{"compound": "AuAg₅Zn₆(010) surface", "space_group": "#65", "system": "film 13.1 angstroms in thickness", "method": "vdW-DF2", "vacuum work function [eV]": 4.83}
{"compound": "Pd₅Ag₄(100) surface", "space_group": "#139", "system": "film 12.6 angstroms in thickness", "method": "HSE", "vacuum work function [eV]": 4.57}
{"compound": "CaPdCd(010) surface", "space_group": "#62", "system": "film 8.6 angstroms in thickness", "method": "r²SCAN", "vacuum work function [eV]": 3.44}
{"compound": "Mn₂Ga₂Si", "system": "(0001) thin film, film thickness ~10 Å, plane indexed on the ordered lattice, In replacing the outermost Ga atoms", "method": "GGA-PBEsol", "vacuum work function [eV]": 4.42}
{"compound": "Ti2W3", "space_group": "R-3m", "system": "(0001) surface, 4.6 Å film", "method": "GGA-PBEsol", "vacuum work function [eV]": 3.59}
{"compound": "Zr₃CoSi₂(100) surface", "space_group": "#62", "system": "film 10.5 angstroms in thickness", "method": "DFT-LDA", "vacuum work function [eV]": 4.28}
{"compound": "Ca₃Mg₂In₃(010) surface", "space_group": "#71", "system": "film 4.9 angstroms in thickness", "method": "HSE", "vacuum work function [eV]": 2.59}
{"compound": "CrRh₂(101̄0) surface", "space_group": "#189", "system": "film 6.1 angstroms in thickness", "method": "GGA-PBEsol", "vacuum work function [eV]": 4.91}
{"compound": "Mg₆ZnIn₂(101̄0) surface", "space_group": "#189", "system": "film 7.0 angstroms in thickness", "method": "r²SCAN", "vacuum work function [eV]": 3.98}
{"compound": "ScZr5Ru4", "space_group": "P4/mmm", "system": "(110) surface, 9.2 Å film", "method": "r²SCAN", "vacuum work function [eV]": 3.98}
{"compound": "CaYIr", "space_group": "F-43m", "system": "(110) surface, 16.6 Å film", "method": "r2SCAN+D3(BJ)-ATM+SOC", "vacuum work function [eV]": 3.04}
{"compound": "NpS₂(001) surface", "space_group": "#129", "system": "film 14.9 angstroms in thickness", "method": "GGA-PBEsol", "vacuum work function [eV]": 4.44}
{"compound": "In₂Te(100) surface", "space_group": "#63", "system": "film 4.3 angstroms in thickness", "method": "GGA-PBEsol", "remark": "doubtful", "vacuum work function [eV]": 4.42}
{"compound": "ScPd₅Zn₄(110) surface", "space_group": "#123", "system": "film 6.7 angstroms in thickness", "method": "HSE", "vacuum work function [eV]": 4.42}
{"compound": "Co₂PtNiCu₄(112̄0) surface", "space_group": "#156", "system": "film 6.4 angstroms in thickness", "method": "optB88-vdW", "vacuum work function [eV]": 4.54}
{"compound": "La₂PtAl(112̄0) surface", "space_group": "#160", "system": "film 9.1 angstroms in thickness", "method": "optPBE-vdW", "vacuum work function [eV]": 3.46}
{"compound": "WIrCo2", "space_group": "Cmcm", "system": "(110) surface, 9.1 Å film", "method": "optB88-vdW", "vacuum work function [eV]": 4.75}
{"compound": "TiNb2Si6", "space_group": "C222", "system": "(001) surface, 19.7 Å film", "method": "GGA-PBEsol", "vacuum work function [eV]": 4.06}
{"compound": "Pt₂Al₃(112̄0) surface", "space_group": "#164", "system": "film 6.3 angstroms in thickness", "method": "vdW-DF-cx", "vacuum work function [eV]": 4.61}
{"compound": "La₂Pd₂Au₃(001) surface", "space_group": "#12", "system": "film 20.1 angstroms in thickness", "method": "SOGGA", "vacuum work function [eV]": 4.40}
{"compound": "Pd4Ag3", "system": "(101) film, about 8 Å thick ({771} on the underlying cubic axes)", "method": "HSE", "vacuum work function [eV]": 4.49}
{"compound": "NbW₃Mo(010) surface", "space_group": "#42", "system": "film 4.5 angstroms in thickness", "method": "r2SCAN+SOC", "vacuum work function [eV]": 4.64}
{"compound": "Ga2Al", "space_group": "P4/mmm", "system": "(001) surface, 18.4 Å film", "method": "DFT-LDA", "vacuum work function [eV]": 4.44}
{"compound": "Ru₄Co", "system": "(0001) thin film, approximately 11 Å thick, {111} in cubic notation, with copper replacing the outermost ruthenium", "method": "GGA-PBEsol", "vacuum work function [eV]": 4.93}